Compound; Symmetry; Method; Result
intermetallic Ta2OsPtSn2; #122; HSE06; calculated band gap 1.4 eV
potassium tantalum tungsten oxide KTaWO6; #46; DD-r2SCANH with spin-orbit coupling; offset of the lowest direct gap above the band gap computed with DD-r²SCANH 0.20 eV
RbLu2OF5; Pm; HSE06; calculated smallest valence-to-conduction band separation at the same k-point 6.81 eV
sodium gadolinium mercury oxide NaGdHgO3; #11; r2SCAN; volume per atom 16 Å^3/atom
RbFePdF6; P42/mmc; r2SCAN+U; "highest magnetic moment on any atom 4.01 Bohr magnetons; net magnetization 0.00 T; min(E_non-FM) − EFM -90 meV per magnetic atom"
Ba2(CN2)Cl2; #12; r2SCAN+rVV10; net magnetic moment μ 0.0 μB/atom
Ni9O8F2; #12; r2SCAN+U; volume per atom 10 Å^3/atom
sodium nickel oxide Na2Ni3O6; #12; r2SCAN+U; volume per atom 10 Å^3/atom
ordered Ga0.5Al1.5Te3; #1; r2SCAN+rVV10; calculated band gap 1.2 eV
Li2BaSiS4; I-42m; HSE06; calculated smallest valence-to-conduction band separation at the same k-point 3.69 eV
KCu2IBr2; #115; r2SCAN; volume per atom 27 Å^3/atom
half-Heusler GdPdBi; -; r2SCAN; bulk modulus B0 84 GPa